First-principles data

| Formula | Symmetry | Case | Theory | Minimum F–Al interatomic distance in charge state +1 [Å] |
|---|---|---|---|---|
| Al4Sb3As | P-43m | interstitial F, an ordered alloy | r2SCAN+rVV10 | 1.74 |